Ba3Zr2TiO9 [P4/mmm] (+1% uniaxial strain along [110]) was studied in rigid-ion Morse (force field), where its volume equals 14.2 Å³ per atom.